| Compound | Symmetry | System | Method | Remark | Mean electron mass [electron masses] |
|---|---|---|---|---|---|
| Sr2ZrTiO6 | P4mm | at p = 4 GPa | PW91+U | - | 0.64 |
| W3MoSe6Te2 | Pm | -2.4% biaxial strain in the (001) plane | PBE+D3(BJ) | doubtful | 0.40 |
| SnGePbSiO8 | Imm2 | - | r²SCAN | - | 0.21 |
| PbCdSe2 | R-3m | - | revPBE | - | 0.20 |
| GeC4Si3 | P3m1 | at p = 5 GPa | PBE | - | 0.50 |
| YGa2N3 | P2_1/m | - | PBEsol | - | 0.24 |
| SnSi4Ge5 | Imm2 | +2% biaxial strain in the (001) plane, other dimensions held | PBEsol | doubtful: the gap is so narrow that the bands may be inverted | 0.26 |
| BaCaMgTeO6 | F-43m | on the lattice of BaSrMgTeO6 | PBE+D3(BJ) | - | 0.32 |